First-principles data

Q: What does r2SCAN give for LaMg₃Cu [P2₁/m]?
A: The average Bader volume of La is 27.3 Å^3, the average Bader volume of Mg is 17.7 Å^3 and the average Bader volume of Cu is 37.5 Å^3.

Q: What does r2SCAN give for Ni₅Rh₂Zn [Fmmm]?
A: The main component Vzz of the EFG tensor at Rh is 1.23 ×10²¹ V/m², the Rh quadrupolar asymmetry parameter ηQ is 0.59, the main component Vzz of the EFG tensor at Zn is 1.29 ×10²¹ V/m², the Zn quadrupolar asymmetry parameter ηQ is 0.92, the Zn quadrupolar coupling constant CQ (absolute value) is 3.79 MHz and the highest Zn NQR frequency is 1.02 MHz.

Task: estimate the r2SCAN result for ZrRu₄Ga₃ [R-3m].
Answer: wavelength of the reflectance dip 390 nm and minimum reflectance of the dip 42 %

Task: estimate the r²SCAN+rVV10 result for GeH₃SBr₃ [Pc].
Answer: Br 4p electron count per atom (filled states) 5.4 and band center ε_4p − E_VBM of occupied Br states -3.02 eV

Task: estimate the r2SCAN result for Y₃Ag₄MnS₈ [C2/m].
Answer: B/G 3.65, vl 4.03 km s⁻¹, transverse sound velocity 1.81 km s⁻¹, average sound speed v_avg 2.04 km s⁻¹, Debye temp. 220 K and glass limit of κ_lat 0.56 W/(m·K)

Task: estimate the r²SCAN+rVV10 result for C5H4Cl2N2O [Pna21].
Answer: main component Vzz of the EFG tensor at O -19.8 ×10²¹ V/m², O quadrupolar asymmetry parameter ηQ 0.89, O quadrupolar coupling constant CQ (absolute value) 12.3 MHz and highest O NQR frequency 3.30 MHz

Task: estimate the r2SCAN result for TmBi₂O₄Cl [P4/mmm].
Answer: average Bader volume of Tm 11.9 Å^3, average Bader volume of Bi 19.8 Å^3, average Bader volume of O 12.9 Å^3 and average Bader volume of Cl 28.1 Å^3

Task: estimate the r2SCAN result for ZrIrGa [P-62m].
Answer: N(EF) 0.49 per eV per atom

Q: What does r2SCAN give for Ti₂Co₃Ge [P6₃/mmc]?
A: The real part of the dielectric function at 633 nm is 1.4 and the optical dielectric constant (imaginary part, 633 nm) is 26.

Task: estimate the r²SCAN+rVV10 result for CsTl₂NbS₄ [I-42m].
Answer: S 3p electron count per atom (filled states) 4.6 and band center ε_3p − E_VBM of occupied S states -1.51 eV

Task: estimate the r²SCAN+rVV10 result for Rb2TlBi [P21/m].
Answer: formation energy relative to the convex hull 0.0 meV atom⁻¹, cohesive energy (E_coh) 2.03 eV/atom, D_calc 5.42 g/cc and DFT+SOC formation energy -0.417 eV/atom

Task: estimate the r²SCAN+rVV10 result for WO2F2 [Cmcm].
Answer: B/G 1.34, vl 4.02 km s⁻¹, transverse sound velocity 2.46 km s⁻¹, average sound speed v_avg 2.71 km s⁻¹, Debye temp. 349 K and glass limit of κ_lat 0.93 W/(m·K)